According to LDA, Hf4Ir3Cu (space group I4/mmm) has a ΔE<sub>f</sub> of -0.77 eV atom⁻¹.
At the MACE-MPA-0 (machine-learned potential) level, ordered Ta<sub>0.5</sub>Nb<sub>0.5</sub>MoP<sub>2</sub> (space group P3m1) shows a ΔE<sub>f</sub> of -0.79 eV atom⁻¹.
According to PET-OMAD-S (machine-learned potential), CsRbNa2Zn2S4 (space group C2) has a ΔE<sub>f</sub> of -1.04 eV atom⁻¹.
At the LDA level, Rb2NaLiCu2As2 (space group Pm) shows a ΔE<sub>f</sub> of -0.33 eV atom⁻¹.
According to MS2, a sheet of Ge2SeTe (space group Pmc21) (1 layer) (remark: doubtful: it includes the strain energy of another functional's geometry) has a ΔE<sub>f</sub> of -0.03 eV atom⁻¹.
According to HSE06, ordered Ta<sub>0.25</sub>Nb<sub>0.75</sub>Ni<sub>4</sub>Al (space group P-43m) has a ΔE<sub>f</sub> of -0.21 eV atom⁻¹.
At the LDA level, rutile VO<sub>2</sub> (remark: doubtful: it includes the strain energy of another functional's geometry) shows a ΔE<sub>f</sub> of -2.75 eV atom⁻¹. Experimentally, it has a formation enthalpy of -713 kJ/mol (tetragonal).
According to LDA, Hf<sub>6</sub>In<sub>2</sub>S (space group Fm-3m) (remark: doubtful: it includes the strain energy of another functional's geometry) has a ΔE<sub>f</sub> of -0.49 eV atom⁻¹.